Sr₃SnGe₅P₆ in Cm; DFT-r2SCAN; average Sr-site bond length (6 nearest neighbors): 3.049 Å